First-principles data

wurtzite magnesium telluride, In substitutional on Mg, 1-in-18 replacement by B3LYP → calculated widest gap near the Fermi level 1.661 eV, calculated gap between filled and empty levels 0.800 eV, net spin moment of the cell 1 μB, largest spin moment on one atom 0.239 μB; vs experimental value: undoped MgTe (β, wurtzite, P63mc): band gap 3.49 eV (direct)